Calculated properties

r2SCAN + dilute-defect thermodynamics predicts that ScAl2 (No. 227) (0.2 atomic percent excess aluminum) (remark: this method missed its lab check on diffusion in compounds; a lower path may exist) has a Q_eff (300 °C, Al interstitial, formation + migration) of 3.64 eV and a Q_eff (300 °C, Sc interstitial, formation + migration) of 6.47 eV.
PBEsol + dilute-defect thermodynamics predicts that AlHf (No. 63) (0.2 atomic percent excess aluminum) (remark: the same calculation in r2SCAN missed its lab check on diffusion in compounds) has an apparent activation energy for b-axis diffusion at 300 °C, Al interstitial mechanism, formation plus migration of 3.97 eV.